Simulation summary

According to r²SCAN, the (10-10) surface of Cd3In (R-3m) (5.8 Å film) has a density of states within about 0.2 eV of the Fermi energy of 0.371 states/eV per atom.